1. gaseous HfBr(NMe2)2, name: bromobis(dimethylamido)hafnium: ωB97X-D3(BJ) d(Hf–Br) 2.534 angstrom, hafnium–nitrogen distance (centre to ligand) 2.014 angstrom, bromine–hafnium–nitrogen angle 121 °, angle between two Hf–N bonds 118 °